First-principles data

hydroxylated monoclinic HfO2(-111), with 2.3 terminal OH and 2.3 bridging OH per nm², reaction Mo(CO)6 → Mo(CO)5* + CO, 1.31 nm² cell, gas at 10 Pa by transition-state theory on rev-vdW-DF2//r²SCAN+rVV10 (remark: not checked against measurements; with estimated vibrations) => Arrhenius activation energy for desorption of the gaseous product at 250 °C 0.52 eV, log10 of the desorption rate constant of the gaseous product in s⁻¹ at 250 °C 10.8
methylated amorphous SiO2 (a model of SiOCH), with 2.8 Si-CH3 and 1.4 OH per nm², reaction O-H* + Ni(dmap)2 → O-Ni(dmap)* + Hdmap (Ni(dmap)2 = bis(1-dimethylamino-2-propoxo)nickel) at a full inhibitor layer of (dimethylamino)trimethylsilane (bound by SiMe3(NMe2) + H* → SiC3H9* + C2H7N; 0.7 per nm²), 1.45 nm² cell, gas at 10 Pa by transition-state theory on rev-vdW-DF2//r²SCAN+rVV10 (remark: not checked against measurements; one patch of a glass that a learned potential made; the slab may have a lower form; with estimated vibrations) => Arrhenius activation energy for desorption of the gaseous product at 250 °C 0.98 eV, log10 of the desorption rate constant of the gaseous product in s⁻¹ at 250 °C 10.0